With r2SCAN+rVV10 with HSE06 band edges, we obtain for Fm-3m SrO(100) on F-43m ScNiSb(110) a VBO (SrO relative to ScNiSb) of -3.35 eV and a CBO (SrO relative to ScNiSb) of 1.07 eV.
Calculations on trigonal SiO2(01-11) covered by Si2CN4(100) with r2SCAN+rVV10 with HSE06 band edges yield a VBO (Si2CN4 relative to SiO2) of 2.05 eV and a CBO (Si2CN4 relative to SiO2) of -0.04 eV.
With r2SCAN+rVV10 with HSE06 band edges, we obtain for P42/mmc PtS(112) on Pnma Sr2Ge(001) a VBO (PtS relative to Sr2Ge) of -0.64 eV and a CBO (PtS relative to Sr2Ge) of 0.15 eV.
Calculations on ThCu2P2(0001) covered by YF3(101) with r2SCAN+rVV10 with HSE06 band edges yield a VBO (YF3 relative to ThCu2P2) of -6.24 eV and a CBO (YF3 relative to ThCu2P2) of 3.72 eV.
Calculations on As2Te3(201) covered by ZnIn2Te4(100) with r2SCAN+rVV10 with HSE06 band edges yield a VBO (ZnIn2Te4 relative to As2Te3) of -0.23 eV and a CBO (ZnIn2Te4 relative to As2Te3) of 0.55 eV.
With r2SCAN+rVV10 with HSE06 band edges, we obtain for LaSF(001) covered by ZnIn2Se4(100) a VBO (ZnIn2Se4 relative to LaSF) of -0.08 eV and a CBO (ZnIn2Se4 relative to LaSF) of -0.61 eV.
With r2SCAN+rVV10 with HSE06 band edges, we obtain for YScO3(100) covered by SiGe(110) a VBO (SiGe relative to YScO3) of 3.84 eV and a CBO (SiGe relative to YScO3) of -1.45 eV.
Calculations on cubic CdS(111)A covered by rhombohedral Al2O3(0001) with r2SCAN+rVV10 with HSE06 band edges yield a VBO (Al2O3 relative to CdS) of -1.37 eV and a CBO (Al2O3 relative to CdS) of 4.71 eV.
Calculations on CdZnTe2(100) [zincblende (110)] covered by InGaSb2(100) [zincblende (110)] with HSE06 (remark: not checked against measurements) yield a VBO (InGaSb2 relative to CdZnTe2) of 0.80 eV and a CBO (InGaSb2 relative to CdZnTe2) of -0.62 eV.
Calculations on CuGaS2(110) covered by BeSe(110), coincidence cell 2 with r2SCAN+rVV10 (remark: this method missed its lab check) yield a VBO (BeSe relative to CuGaS2) of -0.85 eV and a CBO (BeSe relative to CuGaS2) of 0.80 eV.
Calculations on tetragonal BaTiO3(110) covered by BaZnO2(01-12) with r2SCAN+rVV10 with HSE06 band edges yield a VBO (BaZnO2 relative to BaTiO3) of 0.20 eV and a CBO (BaZnO2 relative to BaTiO3) of 0.89 eV.
With r2SCAN+rVV10, we obtain for I-42d CdGeAs2(110) on F-43m InP(110) (remark: not checked against measurements) a VBO (CdGeAs2 relative to InP) of 0.42 eV and a CBO (CdGeAs2 relative to InP) of -0.52 eV.
With r2SCAN+rVV10 with HSE06 band edges, we obtain for Fd-3m MgAl2O4(110) on Fd-3m Co3O4(110) a VBO (MgAl2O4 relative to Co3O4) of -1.82 eV and a CBO (MgAl2O4 relative to Co3O4) of 2.25 eV.
With r2SCAN+rVV10 with dielectric-dependent hybrid r2SCAN band edges, we obtain for P-4m2 CdZnTe2(001) [zincblende (100)] on I-42d CdSnAs2(100), fit 3 (remark: not checked against measurements) a VBO (CdZnTe2 relative to CdSnAs2) of -0.09 eV and a CBO (CdZnTe2 relative to CdSnAs2) of 1.53 eV.
With r2SCAN+rVV10 with HSE06 band edges, we obtain for Bi2Te2Se(0001) covered by CeO2(111) a VBO (CeO2 relative to Bi2Te2Se) of -1.99 eV.
Calculations on CaF2(111) covered by ScAlN2(010) [wurtzite (10-10)] with r2SCAN+rVV10 with HSE06 band edges yield a VBO (ScAlN2 relative to CaF2) of 5.32 eV and a CBO (ScAlN2 relative to CaF2) of 0.04 eV.
With r2SCAN+rVV10 with HSE06 band edges, we obtain for Na2HgO2(110) covered by ScF3(110) a VBO (ScF3 relative to Na2HgO2) of -3.43 eV and a CBO (ScF3 relative to Na2HgO2) of 2.58 eV.
With r2SCAN+rVV10 with HSE06 band edges, we obtain for La2Si2O7(011) covered by NdScO3(100) (remark: 4f levels left out) a VBO (NdScO3 relative to La2Si2O7) of 0.44 eV and a CBO (NdScO3 relative to La2Si2O7) of -0.38 eV.
With r2SCAN+rVV10 with HSE06 band edges, we obtain for AgI(100) covered by CuInTe2(001), coincidence cell 2 (remark: not checked against measurements) a VBO (CuInTe2 relative to AgI) of 0.54 eV and a CBO (CuInTe2 relative to AgI) of -0.90 eV.
With r2SCAN+rVV10 with HSE06 band edges, we obtain for Pnma ScAlO3(100) on P4/nmm Ba2OTe(001) a VBO (ScAlO3 relative to Ba2OTe) of -3.00 eV and a CBO (ScAlO3 relative to Ba2OTe) of 1.12 eV.
Calculations on BeS(111)B covered by Li2CeP2(0001) with r2SCAN+rVV10 with HSE06 band edges yield a VBO (Li2CeP2 relative to BeS) of -0.30 eV and a CBO (Li2CeP2 relative to BeS) of -2.95 eV.
With r2SCAN+rVV10 with HSE06 band edges, we obtain for P63/mmc BN(0001) on I4/mcm AgAuF4(101) a VBO (BN relative to AgAuF4) of 0.82 eV and a CBO (BN relative to AgAuF4) of 4.03 eV.
Calculations on PtS(101) covered by trigonal La2O3(0001) with r2SCAN+rVV10 with HSE06 band edges yield a VBO (La2O3 relative to PtS) of -1.67 eV and a CBO (La2O3 relative to PtS) of 2.04 eV.
Calculations on GaSb(110) covered by cubic CdSe(110) with r2SCAN+rVV10 with HSE06 band edges yield a VBO (CdSe relative to GaSb) of -1.42 eV.